{"formula": "bare TiN(100)", "case": "surface Ti atom (bonded to H and 5 N; 0.1 Å below the adsorbate-free surface's top heavy atom) beside intact adsorbed SiH(NMe2)3, coverage 0.86 per nm²", "xc": "r2SCAN ΔSCF on r2SCAN+rVV10 geometries", "remark": "its lab check passed, but had no case like this; its calibration, in a metal, may not carry over", "core-level Ti 2p3/2 binding energy (from the Fermi level, calibrated to one measured line) [eV]": 454.76}